{"formula": "Ta3Ru8Al5", "sg": "P4/mmm, tetragonal", "xc": "DFT (r2SCAN)", "atomic volume [Å³ per atom]": 14.2}